{"compound": "Bi2CaO8Ru", "space_group": "No. 10", "method": "PBEsol+DMFT", "largest long-lived d-shell local moment in the paramagnetic state [μB]": 1.635, "largest instantaneous d-shell magnetic moment [μB]": 2.185}
{"compound": "Al5Mn2V", "space_group": "No. 139", "system": "iron on the manganese site, 1 in 8", "method": "PBEsol+DMFT", "largest long-lived d-shell local moment in the paramagnetic state [μB]": 2.186, "largest instantaneous d-shell magnetic moment [μB]": 2.700}